hexagonal Sr3AlN3 [P6_3/m] by DFT (PBE) -> bulk modulus K 56 GPa
PdSeS [Pca21], (100) surface, 11.5 Å film by HSE06 hybrid DFT (remark: doubtful: the run may have ended in a false, metastable or unconverged electronic or spin state) -> E_vac − EF 4.88 eV
orthorhombic TaWMo2Si8 [Pmmm], Ta_Si^× (next to 4 Mo, 5 Si and 1 Ta), 24-atom cell, from the pure elements by r2SCAN meta-GGA -> E_f 2.29 eV
tetragonal Ti2Mo2CN [I-4m2], (100) surface plane, 8.4 Å film by DFT-LDA -> electronic DOS in a window of about ±0.2 eV centered on the Fermi energy 0.738 states/eV per atom
hexagonal Ba5Al5Pb [P-6m2], La_Ba (5-fold site), 1 in 15 by r2SCAN+rVV10 -> electronic DOS in a window of about ±0.4 eV centered on the Fermi energy 0.361 states/eV per atom
AgHF2 [R-3m], (11-20) surface, 5.5 Å film by DFT-LDA -> E_vac − E_CBM 4.47 eV
orthorhombic SiSn [Amm2], (010) surface plane, 12.7 Å film, hydrogen-capped by DFT (PBEsol) -> E_vac − E_VBM 4.47 eV
rhombohedral Hg4ZnS5 [R3m], (11-20) surface plane, 6.2 Å film by DFT-LDA -> calculated smallest direct gap 1.035 eV